DFT results

When the Nb-Ru compound Nb<sub>3</sub>Ru (space group Pm-3n) (uniaxially strained by -1% along [111]) is calculated with PET-OMAD-S (machine-learned potential), the V/N is 16.6 Å³/atom.